Crystal; Symmetry; Case; Method; Remark; Electron affinity [eV]
TiSiC2; P63mc; (10-10) slab, 14.0-Å-thick slab; LDA; -; 4.57
MgAl2H8; P-3m1; sheet, 2 ML; SCAN; -; 2.90
WSeTe; P63mc; sheet, 1 ML; PBE; doubtful; 3.76
Ga2PAs; P3m1; (11-20) surface, 7.8 Å film; PBE+D3(BJ); -; 3.81
ordered SnS0.5Se0.5; P21/m; sheet, 2 ML; rev-vdW-DF2; -; 3.82
YSc2InN4; I-4m2; (100) slab, 4.6-Å-thick slab; revTPSS; -; 2.41
InBP2; R3m; (11-20) slab, 5.4-Å-thick slab; LDA; -; 4.32
MgPb3I8; P2/m; sheet, 1 ML; HSE06@PBE; -; 3.28